Calculated properties

Task: estimate the AM05 result for a neutral Fe-on-Ta antisite in Ba2FeTaO6 (Fm-3m) (40-atom cell) (remark: not the ground state; doubtful: the moment doesn't fit the electron count, so bands are partly filled on this k-mesh).
Answer: net magnetic moment of the simulation cell (spin only) 22.33 Bohr magnetons and maximum site-projected spin moment 3.944 Bohr magnetons

Task: estimate the PBEsol+SOC result for a neutral Al vacancy (site 2 of 4) in GaAl7P8 (P-42m) (64-atom cell).
Answer: net magnetic moment of the simulation cell (spin only) 2.996 Bohr magnetons, maximum site-projected spin moment 0.252 Bohr magnetons and maximum absolute m_orb over all atomic sites 0.001 Bohr magnetons